## monoclinic ZrO2, Pt incorporated on the Zr sublattice, spin-polarized, total moment 1 μB at charge state -3 and 0 μB at charge state -4, not the lowest-energy structure but a metastable one at charge state -4
HSE06 hybrid DFT results
remark: one charge is never the lowest (negative U); it has rearranged away from the named sites; the host also self-traps holes; such barriers missed their lab check, and real ones can be far lower
hole capture barrier from Marcus theory (initial charge state -4): 1.58 eV

## decomposition of Al(CH3)3* to Al(CH3)2* + CH3* on Cl-covered Al/Co-terminated CoAl(110) at 6.6 Cl/nm², 0.91 nm² surface supercell
rev-vdW-DF2 results
remark: the saddle has no imaginary mode on a rigid slab; the layer rearranges into a higher form than its reference, and a lower one may exist; DFT didn't follow the whole path
d_TS(Al-C), breaking bond: 2.33 angstrom
Q_ads^TS (Bader, net): 0.18 e
ZPE correction to the forward barrier: 0.04 eV

## the reaction H2O* + Cl* → HCl* + OH* on Al-terminated Ni2Al3(10-11)
rev-vdW-DF2 results
d_TS(O-H), breaking bond: 2.55 angstrom
H–Cl distance in the transition state, forming bond: 1.30 angstrom
rigid-slab imaginary frequency at the first-order saddle point, given as a positive number: 209 cm-1
Q_ads^TS (Bader, net): -0.99 e
ZPE correction to the forward barrier: -0.11 eV

## ScAl (Pm-3m), Cd migration by the vacancy mechanism, on Al's site, paired with a vacancy of Al
RPBE on r²SCAN geometries results
remark: the same calculation in r2SCAN missed its lab check; the whole cell distorts, so it may depend on the cell's size; an upper bound
Q at fixed vacancy concentration: 2.43 eV

## S at the (10-13)[1-210] symmetric tilt grain boundary in hcp Ru, one solute atom per 0.67 nm²
DFT (PBEsol) results
remark: the same calculation in r2SCAN missed its lab check
solute segregation energy to the lowest-energy site from a substitutional site in bulk Ru (negative if bound): -1.35 eV

## α-cristobalite SiO2(101) with 4.9 single silanols per nm², band of the symmetric C-H stretch of CH3 bonded to Si (3 modes per cell) at the reacting site before the step O-SiMe3* + AlMe3 → O-AlMe2* + SiMe4 (earlier: SiMe3(NMe2) binds at O-H and loses NMe2 as HNMe2), 1.6 nm² cell
rev-vdW-DF2 results
mean internuclear distance r of the bonds taking part in the stretch: 1.103 angstrom

## bulk MgO crystal (Fm-3m), etch reaction MgO(s) + 2 HCl(g) + N2H4(g) → MgCl2(N2H4)(g) + H2O(g)
r²SCAN+rVV10 results
net reaction energy per atom removed: 0.11 eV

## near-interfacial V_O in an amorphous Al2O3/SiO2 bilayer, both layers amorphous, 0.5 Å into the amorphous SiO2 from interface 1, total charge +2, reaction: H in the O vacancy + H on a nearby anion → the vacancy + H2
r²SCAN + harmonic transition-state theory results
remark: one path at one site in one model; an end point may not be fully relaxed; only H's modes are counted; no tunnelling; not checked against measurements
forward-rate isotope ratio, H over D, at T = 125 °C: 4.3
forward-rate isotope ratio, H over D, at T = 400 °C: 2.5

## M-phase (P21/c) HfO2 (001) film with 6 layers of metal ions and vacuum on both sides, 2×1 supercell, non-passivated, 2 Nd_Hf and 1 V_O in each 53 Å² cell, dopants placed in the outermost cation layer
one-shot HSE06 on r²SCAN+rVV10 orbitals and geometries results
remark: the same calculation in r2SCAN+rVV10 missed its lab check; includes a lasting rearrangement of the host; the doped film is only metastable with the dopants in the middle
E_seg (vs. film center, < 0 favorable): -1.405 eV per Nd

## diamond cubic Si (Fd-3m, cubic), complex of substitutional Zn and Cu in an interstitial position, spin magnetic moments of 1 and 0 μB in charge states 0 and -1, respectively
HISS results
configuration-coordinate difference ΔQ between the q = 0 and q = -1 equilibrium geometries: 1.74 amu^½ Å
maximum atomic displacement between charge states 0 and -1: 0.15 angstrom

## amorphous In-Ga-Zn-O (In:Ga:Zn = 2:1:1), Ga atom (with a share of the trapped electrons; neighbours O at 1.85, 1.89 and 2.00 Å; nearest metal Ga at 2.56 Å; 1.57 Å from the defect) at an O vacancy (charge 0; the missing O was bonded to 1 In, 2 Ga and 1 Zn; nearest metals Ga at 1.6 Å, Ga at 1.6 Å, In at 2.2 Å, Zn at 2.4 Å and In at 3.7 Å)
r2SCAN meta-GGA results
remark: a learned potential made the glass
defect-induced increase in the s-electron population of the atom's sphere: 0.09

## ferroelectric orthorhombic HfO2, complex of Al incorporated on the Hf sublattice and an O vacancy, charge 0, spin 1/2, on the O site with 4 Hf at a mean 2.18 Å, about C1 symmetry, nucleus: O with 4 Hf at 2.12 to 2.22 Å, 2.21 Å from the atom with the most spin
HSE06 hybrid DFT results
remark: the electron may be partly the host's own
a_iso(¹⁷O): -14.1 MHz
electron–nuclear dipolar coupling constant T for ¹⁷O (A∥ = A_iso + 2T): -3.86 MHz
e²qQ/h for ¹⁷O: -1.44 MHz
η: 0.33
Voronoi spin population of the atom: 0.060 electrons
integrated s spin density inside the atomic PAW sphere: 0.002 electrons

## w-AlN, complex of Mg incorporated on the Al sublattice and Zn incorporated on the Al sublattice, charge -1, spin 1/2, about Cs symmetry, nucleus: Zn with 4 N at 1.97 to 2.11 Å, part of the defect, 2.11 Å from the atom with the most spin
PBEsol on HSE06 geometries results
C_Q(⁶⁷Zn): 33.5 MHz
Voronoi spin population of the atom: 0.065 electrons

## wurtzite GaN (P6_3mc, hexagonal), complex of As incorporated on the N sublattice and Fe incorporated on the Ga sublattice, charge -1, spin 2, about C1 symmetry, nucleus: N with 4 Ga at 1.95 to 1.98 Å, 2.69 Å from the atom with the most spin
HSE06 hybrid DFT results
isotropic part of the nitrogen-14 hyperfine tensor: 4.65 MHz
nitrogen-14 anisotropic hyperfine parameter (A∥ − a)/2: 0.47 MHz
¹⁴N quadrupole coupling constant e²qQ/h: -0.17 MHz
η: 0.79
Voronoi spin population of the atom: 0.032 electrons
integrated s spin density inside the atomic PAW sphere: 0.006 electrons

## Zn on Ta's site in amorphous TaB2, mean over sites
PBEsol on r²SCAN geometries results
remark: not checked against measurements; a learned potential made the glass; only 1 site gave a value; sites were chosen for an easy hop of the host's atom
vacancy-mechanism activation energy referenced to Ta self-diffusion, ΔE_m − E_b with E_b positive for attraction: -2.15 eV

## cubic Y2O3 (Ia-3), Zr on Y's site next to interstitial H, charge -1, spin 1/2, on the Y site with 6 O at a mean 2.28 Å, about C1 symmetry, nucleus: Y with 6 O at 2.25 to 2.35 Å, 3.78 Å from the atom with the most spin
PBEsol on HSE06 geometries results
remark: hardly checked against measurements for such a metal; the isotropic part lacks core polarization
A_iso(⁸⁹Y): -6.80 MHz
A_dip(⁸⁹Y) (A∥ = A_iso + 2A_dip): -1.46 MHz

## heterobilayer of parallel GaSe-type AlSe stacked on ZrS2 in the AbC AbbA configuration, sites labeled bottom to top, uppercase for anions and lowercase for cations, strained to the same lattice parameter
rev-vdW-DF2 with spin-orbit coupling results
remark: not checked against measurements
calculated E_gap: 0.68 eV

## Ag atom dissolved interstitially in amorphous Ta2N, largest-void insertion with ionic relaxation, mean of the per-site values
r2SCAN meta-GGA results
remark: this method missed its lab check; a learned potential made the glass; other atoms move most in some hops; an estimate, as the glass settled further at some sites; single hops understate the barrier to diffusion
solution energy at the transition state of the lowest-barrier hop (bulk Ag reference): 3.47 eV

## diffusion of the interstitial F along the Σ3 (111)[1-10] symmetric tilt grain boundary in CsCl-type RhAl
DFT (PBEsol) results
remark: not checked against measurements
migration activation energy E_a,m parallel to [1-10]: 0.90 eV
migration activation energy E_a,m parallel to [11-2]: 0.90 eV
migration barrier along the easiest direction, referenced to bulk: 0.40 eV
migration barrier in the easiest direction minus the bulk's, plus the segregation energy: -1.52 eV

## insertion TiI4(g) + GeH2(g) → Ti(GeH2I)I3(g)
transition-state theory with Eckart tunneling on ωB97M-V//ωB97X-D3(BJ) results
remark: this method missed its lab check on rates; in ωB97M-V at 300 °C it's limited by collisions, so only an upper bound; overstated, as the saddle lies below the reactants; may be far slower at low pressure
high-pressure-limit log₁₀(reaction efficiency per collision) at 100 °C: 0.0
high-pressure-limit log₁₀(reaction efficiency per collision) at 200 °C: 0.0
high-pressure-limit log₁₀(reaction efficiency per collision) at 300 °C: 0.0
high-pressure-limit log₁₀(reaction efficiency per collision) at 400 °C: 0.0

## zincblende ZnSe (F-43m, cubic), Nb incorporated on the Zn sublattice
DD-RSH-CAM results
remark: less sure for a partly filled d or f shell; a charge may not be stable
triple donor level (3+/2+) above E_v: 0.18 eV
triple donor level (3+/2+) below E_c: 2.91 eV

## a-In-Zn-O (cation ratio In:Zn = 1:1), In atom (bonded to 5 O; 3.75 Å from the defect) at an O vacancy (charge 0; the missing O was bonded to 1 In and 3 Zn; nearest metals In at 1.5 Å, Zn at 1.9 Å, Zn at 2.2 Å, Zn at 2.9 Å and Zn at 3.3 Å)
r2SCAN meta-GGA results
remark: not checked against measurements; a learned potential made the glass; with the core hole its sign may differ
In 1s binding energy shift in the initial-state approximation, relative to the In mean in the pristine film: 0.23 eV
initial-state chemical shift of the In 1s XPS binding energy from the same atom's defect-free value: -0.15 eV

## gas-phase reaction MoH2Cp2 + Si(OCH3)(OSiH3)3 → MoH(OSi(OSiH3)3)Cp2 + CH4, second reactant: a molecular model of a methoxy group; surface modeled: silica
ωB97X-D3(BJ) results
Mo-O distance (new bond, first product): 2.07 angstrom
Mayer's bond order for the new molybdenum-oxygen bond in the first-listed product: 0.58
Hirshfeld charge of Mo in the first product: 0.51 e
length of the newly formed C–H bond in the second product: 1.10 angstrom
Mayer bond order of the new C-H bond in the second product: 1.00
Hirshfeld charge on C in the second product: -0.17 e

## Ga dangling bond (backed by two As and one O) with Ge in place of the Ga near the interface of Al2O3 on Ga-terminated GaAs(001), 0.7 Å beneath interface 1 in GaAs, upper cation-terminated (001) GaAs–Al2O3 interface
TASK results
remark: one site in one model; one charge is only metastable; the same calculation in HSE06 missed its lab check
defect transition level (+2/+1) above E_V of GaAs: -0.49 eV
defect transition level (+1/0) above E_V of GaAs: -0.10 eV

## adsorbed 1,3-C6H8 (cyclohexadiene) on Ir(100), chd: 1,3-cyclohexadiene
detailed balance with unit sticking on r²SCAN+rVV10//rev-vdW-DF2 results
remark: the same calculation in rev-vdW-DF2 missed its lab check on binding energies
log10(k_des/s⁻¹) at 200 °C: -17.4
log10(k_des/s⁻¹) at 300 °C: -11.2
log10(k_des/s⁻¹) at 400 °C: -6.8

## amorphous Al2O3 with no adsorbates or capping groups, etch step PF3(g) → F (on 1 Al) + PF2 (on 1 O) (PF3 breaking its P-F bond), 1.11 nm² supercell
rev-vdW-DF2//r²SCAN+rVV10 results
remark: not checked against measurements; one patch of a glass that a learned potential made
adsorption energy ΔE_ads of the unreacted species (more negative = more strongly bound): -0.71 eV
energy of reaction (infinitely separated reactants to product): -2.03 eV

## gas-phase reaction MgCp(NMe2) → MgCp + NMe2
a collision-limit estimate on PBE0-D3(BJ) results
remark: not checked against measurements
upper limit of log10 k∞ (k∞ in s⁻¹) at 200 °C: -10.8
upper limit of log10 k∞ (k∞ in s⁻¹) at 300 °C: -5.7
upper limit of log10 k∞ (k∞ in s⁻¹) at 400 °C: -2.2

## a Si vacancy with added 3 H near the interface of Si2N2O on Si(001), 3.5 Å into the Si from interface 1
HISS results
remark: one site in one model; a broken-symmetry spin state; an unsure charge correction; not checked against measurements
E_b relative to 3 free H atoms (positive if bound), at fixed charge q = +1: 11.63 eV
binding energy w.r.t. 3 gas-phase H atoms (positive when bound), Fermi level at the valence band edge of Si: 11.91 eV
dissociation energy into 3 free H atoms, Fermi level at midgap of Si: 11.07 eV

## polar orthorhombic (Pca21) HfO2 with Al on 12.5% of the cation sites and Mo on 6.25% of the cation sites, stress-free, one quasi-random Hf26Al4Mo2O64 cell
r²SCAN+rVV10 results
mean static dielectric constant at fixed strain: 24.2
ε_a at fixed strain (static, long axis): 18.6
ε_22(0), electronic plus ionic, at fixed strain: 27.0
static dielectric constant parallel to the polarization axis c at constant strain: 26.9

## near-interface Si vacancy in SiO2/Si(111), 0.7 Å deep in the Si from interface 2, site with 1 O and 3 Si bonds
r2SCAN meta-GGA results
remark: one site in one model; not converged with the cell's size; the same calculation in HSE06 missed its lab check
effective U for charge state 0: 1.79 eV
effective U for charge state -1: 0.45 eV

## cubic GaAs, complex of N incorporated on the As sublattice and O incorporated on the As sublattice, charge 0, spin 1/2, about Cs symmetry, nucleus: Ga with 1 N at 2.03 Å and 3 As at 2.48 to 2.50 Å, 3.38 Å from the atom with the most spin
PBEsol on HSE06 geometries results
remark: this charge is never the stable one
Voronoi spin population of the atom: 0.015 electrons

## zincblende BP (F-43m, cubic), N in an interstitial position, -1 charge state, excluding phonon scattering by free carriers
PBEsol (partly with r²SCAN force constants) + T-matrix and Boltzmann transport results
remark: the same calculation in r2SCAN missed its lab check on dopants that give free carriers; may not be converged in the phonon mesh; from a small supercell, whose images affect the defect strongly; rough, as an atom is too loosely held to be harmonic
κ_lat(300 K) at a defect concentration of 1×10¹⁷ cm⁻³: 495 W/m-K
phonon thermal conductivity at 300 K and a defect density of 1 × 10¹⁸ cm⁻³: 487 W/m-K
phonon contribution to the thermal conductivity at 300 K with 1 × 10¹⁹ defects per cm³: 430 W/m-K
300 K lattice thermal conductivity at a defect density of 1E20 cm-3: 261 W/m-K
κ_L at 300 K with 1 × 10²¹ defects/cm³: 97.0 W/m-K